Compound, Space group, Functional, Result
CsK5Mg6F18, Cmcm, "r²SCAN+rVV10, for its lowest face", specific surface energy 0.18 J/m2; ionization potential of the surface 5.49 eV
PbS, No. 15, r²SCAN+rVV10, area-averaged γ of the equilibrium crystal shape (ECS) 0.33 J/m2; percentage of total facet area from the dominant form in the equilibrium morphology 45 %; equilibrium morphology flatness 1.82; elongation of the Wulff polyhedron 1.02; equilibrium morphology sphericity 0.85; E_form (5 nm NP) -0.555 eV/atom